Calculations on a N-on-O substitution adjacent to a Si antisite on the Hf site in zircon-type hafnium silicate (charge 0, spin 1/2, about Cs symmetry, nucleus: Si with 5 O at 1.80 to 2.00 Å, 1 N at 1.93 Å and 1 Si at 2.61 Å, part of the defect, 1.93 Å from the atom with the most spin) with HSE (remark: the isotropic part lacks core polarization) yield an isotropic ²⁹Si hyperfine coupling a of 43.9 MHz and an axial ²⁹Si hyperfine coupling b (A∥ = a + 2b) of 1.11 MHz.

With HSE, we obtain for B on Si's site next to interstitial Na in alpha-quartz SiO2 (P3221) (charge +1, spin 1/2, about C1 symmetry, nucleus: Si with 4 O at 1.59 to 1.67 Å, 1.67 Å from the atom with the most spin) (remark: not fully relaxed; the isotropic part lacks core polarization) an isotropic ²⁹Si hyperfine coupling a of 34.5 MHz and an axial ²⁹Si hyperfine coupling b (A∥ = a + 2b) of -0.79 MHz.